{"compound": "AuPd5Mg4", "space_group": "P4/mmm", "system": "(110) facet, 6.8 Å film", "method": "r2SCAN+rVV10", "density of states within about 0.2 eV of the Fermi level [states/eV per atom]": 0.304}
{"compound": "Ga2La", "space_group": "P6/mmm", "method": "AM05", "density of states within about 0.4 eV of the Fermi level [states/eV per atom]": 0.609}
{"compound": "PtCo2Rh", "system": "(100) thin film, about 7 Å thick, with Al for the outermost Co", "method": "GGA-PBEsol", "net magnetic moment [μB/atom]": 0.53}
{"compound": "ordered NbWS0.5Te3.5", "space_group": "P3m1", "system": "S-site Cl, 1 in 4", "method": "r2SCAN+rVV10", "lattice constant a [Å]": 3.563, "lattice constant c [Å]": 27.73, "mean distance from the doped site to its 3 nearest neighbours [Å]": 2.601, "change in volume per atom [%]": 0.228}
{"compound": "In2YBa", "space_group": "P4/mmm", "system": "neutral In vacancy, 32-atom cell", "method": "r²SCAN", "density of states within about 0.4 eV of the Fermi level [states/eV per atom]": 0.624}
{"compound": "Ti4As3", "space_group": "I-43d", "system": "neutral Ti-on-As antisite, 28-atom cell", "method": "rSCAN", "density of states within about 0.4 eV of the Fermi level [states/eV per atom]": 0.772}
{"compound": "FeSc2Si2", "space_group": "C2/m", "method": "HSE", "calculated band gap [eV]": 0.00}
{"compound": "Mo3VS3Te5", "space_group": "P1", "system": "Bi substituting for Mo (site 1 of 3), 1 in 6", "method": "r2SCAN+rVV10", "lattice constant a [Å]": 3.470, "lattice constant b [Å]": 6.072, "lattice constant c [Å]": 13.81, "mean distance from the doped site to its 6 nearest neighbours [Å]": 2.904, "change in volume per atom [%]": 4.479}
{"compound": "orthorhombic BeSiN2", "space_group": "Pna21", "system": "N-site S (site 2 of 2), 1 in 32", "method": "GGA-PBEsol", "remark": "doubtful: the cell isn't fully relaxed", "net spin moment of the cell [μB]": 1, "largest spin moment on one atom [μB]": 0.098}
{"compound": "ZnBeMg4S4Se2", "space_group": "Amm2", "method": "GGA-PBEsol", "density [g/cm³]": 3.654, "mean distance to the nearest neighbour [Å]": 2.443, "lattice constant a [Å]": 5.205, "lattice constant b [Å]": 5.209, "lattice constant c [Å]": 15.35, "mean distance from Zn to its 6 nearest neighbours [Å]": 2.585}
{"compound": "Ge5S6", "space_group": "C2/m", "method": "DFT-LDA", "density of states within about 0.4 eV of the Fermi level [states/eV per atom]": 0.348}
{"compound": "LiCd2AlSe4", "space_group": "I-4", "system": "Ga substituting for Al, 1 in 5", "method": "DD-r2SCANH", "calculated widest gap near the Fermi level [eV]": 3.122, "calculated gap between filled and empty levels [eV]": 3.122}
{"compound": "Pd2LuSi", "space_group": "Pnma", "method": "GGA-PBEsol", "calculated band gap [eV]": 0.00}
{"compound": "CuAl2-type NiTa2", "system": "Ni-site Ge, 25% Ge", "method": "TASK", "density of states within about 0.4 eV of the Fermi level [states/eV per atom]": 0.686}
{"compound": "PdSe2", "space_group": "Pa-3", "system": "Mg substituting for Pd, 1 in 8", "method": "SevenNet-0 (machine-learned potential)", "substitution energy [eV]": -1.63}
{"compound": "Ti3Mo2Al", "space_group": "P4/mmm", "method": "DFT-LDA", "density of states within about 0.2 eV of the Fermi level [states/eV per atom]": 1.018}